With r2SCAN, we obtain for Na2PtS2 (space group Cmc2_1, no. 36) a static permittivity of 10.5.
Calculations on Ba2ZrSe4 (space group I4/mmm) with r2SCAN+rVV10 yield a static permittivity of 49.0.
Calculations on Ba2TiO4 (space group Fmm2) with r2SCAN yield a static permittivity of 44.4.
With r2SCAN+D4, we obtain for yttrium carbodiimide (space group C2/m, no. 12) a static permittivity of 10.5.
With r2SCAN, we obtain for matlockite (lead chlorofluoride) a static permittivity of 44.8.
With r2SCAN, we obtain for K2NbSbO6 (space group Fm-3m, no. 225) a static permittivity of 22.7.
Calculations on half-Heusler TiRhSb with r2SCAN yield a static permittivity of 25.7.
With r2SCAN, we obtain for ZnMoO4 (space group P2/c) a static permittivity of 19.8. Measurements on ZnMoO4 (P-1) find a static permittivity of 8.67 (ceramic, microwave frequency).
Calculations on NaBa(CO3)F (space group P-6m2) with r2SCAN yield a static permittivity of 11.7.
With r2SCAN, we obtain for LiSrF3 (space group Pm-3m, no. 221) a static permittivity of 16.9.
Calculations on CsMoReO7 (space group R3, no. 146) with r2SCAN yield a static permittivity of 5.6.
With r2SCAN, we obtain for ZnBe3Te4 (space group P-43m, no. 215) a static permittivity of 8.8.